{"compound": "gaseous Fe(CO)4(NMe3)", "system": "name: tetracarbonyl(trimethylamine)iron", "method": "ωB97X-D3(BJ)", "largest C-Fe-N angle [degrees]": 180}